Calculations on the initial uptake of MoCl5 after the inhibitor 3-hexyne (100 Pa; a full layer wherever it stays) on bare Mo(110) versus AlN(0001), with NH2 on three in four of the top Al atoms and NH3 on the rest (p_precursor = 10 Pa) with transition-state theory on r²SCAN+rVV10 (no better than guessing on published processes) (remark: this method missed its lab check on sticking probabilities; first steps on ideal surfaces, not a film's selectivity; this approach missed its lab check on selectivity; uptake on AlN may be too low; uptake on Mo(110) is rough) yield a log10 uptake rate on Mo(110) minus log10 uptake rate on AlN at 250 °C of 3.2.